Simulation summary

Within LDA, the (100) Al<sub>2</sub>AsBP<sub>2</sub> surface [I-4m2] (9.1 Å film) (remark: doubtful: it includes the strain energy of another functional's geometry) is found to have a surface energy of 0.94 J/m². The (100) surface of GaAl4As2Sb3 [I-4m2] (8.4 Å film) was studied in r2SCAN+SOC (remark: doubtful: it includes the strain energy of another functional's geometry), where its surface energy equals 0.66 J/m². The (010) surface of V4Ni2P3 [Amm2] (5.2 Å film) was studied in r2SCAN (remark: doubtful), where its surface energy equals 2.04 J/m². Within PBEsol, the (001) Cu<sub>6</sub>NiSc<sub>2</sub> surface [C2/m] (11.2 Å film) is found to have a surface energy of 1.51 J/m². Within MACE-MPA-0 (machine-learned potential), the (111) Cu<sub>2</sub>P surface [Fm-3m] (6.2 Å film) is found to have a surface energy of 0.51 J/m². the (100) Al<sub>2</sub>SrTe<sub>4</sub> surface [I422] (12.3 Å film) was studied in HSE06, where its surface energy equals 0.15 J/m². Within SCAN+rVV10, the (100) AlAu<sub>4</sub> surface [I4/m] (10.8 Å film) (remark: doubtful: it includes the strain energy of another functional's geometry) is found to have a surface energy of 1.24 J/m². Within r2SCAN+D3(BJ), the (001) NbO<sub>4</sub>Zr surface [C2/m] (12.8 Å film) (remark: doubtful: a missing or small moment may come from starting with too little spin, or none) is found to have a surface energy of 1.02 J/m². Within PBEsol, the (11-20) AuC<sub>2</sub>Nb<sub>4</sub>Si surface [P-6m2] (4.8 Å film) is found to have a surface energy of 2.54 J/m². Within r2SCAN+SOC, the (101) surface of Nb5AlSn2 [I4/mcm] (11.6 Å film) (remark: doubtful: it includes the strain energy of another functional's geometry) is found to have a surface energy of 1.95 J/m². the (101) Bi<sub>2</sub>CTi<sub>6</sub> surface [I4/mmm] (9.7 Å film) was studied in SOGGA (remark: doubtful: it includes the strain energy of another functional's geometry), where its surface energy equals 1.42 J/m². the (010) MoN<sub>3</sub>Y surface [P2<sub>1</sub>/m] (3.6 Å film) was studied in HSE06, where its surface energy equals 1.03 J/m². Within LDA+U, the (11-20) CaNi<sub>2</sub>Sb<sub>2</sub>Zr surface [R3m] (8.7 Å film) (remark: doubtful: it includes the strain energy of another functional's geometry) is found to have a surface energy of 1.49 J/m². the (010) AsMgPSi surface [Cc] (8.3 Å film) was studied in r2SCAN, where its surface energy equals 0.82 J/m². the (110) Ga<sub>5</sub>SnTi<sub>4</sub> surface [P4/m] (4.5 Å film) was studied in MACE-MPA-0 (machine-learned potential), where its surface energy equals 1.71 J/m². Within PET-MAD-S 1.6 (machine-learned potential), the (10-10) Ag<sub>3</sub>Mg<sub>4</sub>Rh<sub>2</sub> surface [P-3m1] (11.5 Å film) is found to have a surface energy of 1.53 J/m². Within HSE12, the (0001) surface of Au2Cu3 [R-3m] (10.7 Å film) (remark: doubtful: it includes the strain energy of another functional's geometry) is found to have a surface energy of 1.23 J/m². As measured, Cu0.6Au0.4 (alloy) has a mean surface energy of 0.93 J/m² (1123 K). Within HSE06, the (11-20) AgMg<sub>7</sub>Pd<sub>2</sub> surface [P3m1] (9.2 Å film) (remark: doubtful: it includes the strain energy of another functional's geometry) is found to have a surface energy of 0.67 J/m². the (100) Al<sub>5</sub>Co<sub>2</sub>Ni surface [I4mm] (4.0 Å film) was studied in r2SCAN, where its surface energy equals 1.62 J/m². Within PBEsol, the (100) As<sub>2</sub>Mn<sub>3</sub>O<sub>2</sub>Sr<sub>2</sub> surface [I4/mmm] (5.8 Å film) is found to have a surface energy of 1.25 J/m². The (11-20) surface of Ti4GaC2As [P-6m2] (4.6 Å film) was studied in r2SCAN, where its surface energy equals 2.27 J/m². Within PBEsol, the (110) Al<sub>3</sub>Ir<sub>2</sub>Mn surface [P4/mmm] (8.3 Å film) is found to have a surface energy of 2.11 J/m². the (010) In<sub>5</sub>Se surface [Cm] (7.7 Å film) was studied in SOGGA (remark: doubtful: it includes the strain energy of another functional's geometry), where its surface energy equals 0.43 J/m². The (010) surface of LiAuP2 [C2/m] (11.3 Å film) was studied in TM (remark: doubtful: it includes the strain energy of another functional's geometry), where its surface energy equals 0.98 J/m². the (001) Ca<sub>2</sub>FeN<sub>2</sub> surface [C2/m] (5.6 Å film) was studied in SevenNet-0 (machine-learned potential) (remark: not the ground state), where its surface energy equals 0.71 J/m². Within PET-OMat-S (machine-learned potential), the (100) AuNi<sub>2</sub>Zn surface [Pmmn] (6.4 Å film) is found to have a surface energy of 1.32 J/m². Within HSE12s, the (10-11) surface of AuAg4 [R-3m] (9.9 Å film) (remark: doubtful: it includes the strain energy of another functional's geometry) is found to have a surface energy of 0.88 J/m². Within MACE-MPA-0+D3(BJ) (machine-learned potential), the (001) surface of CdGa2GeO6 [C2/c] (7.9 Å film) is found to have a surface energy of 1.29 J/m². Within LDA, the (001) Nb<sub>2</sub>W surface [I4/mmm] (9.7 Å film) (remark: doubtful: it includes the strain energy of another functional's geometry) is found to have a surface energy of 2.96 J/m². Within PBEsol, the (110) surface of LaSc2Al3 [P4/mmm] (9.8 Å film) is found to have a surface energy of 1.16 J/m². Within r2SCAN, the (110) CoLaP<sub>2</sub>Pd surface [P4/nmm] (6.2 Å film) is found to have a surface energy of 1.33 J/m². Within PBEsol, the (11-20) surface of Cd3ZnS3Te [P3m1] (8.3 Å film) is found to have a surface energy of 0.21 J/m².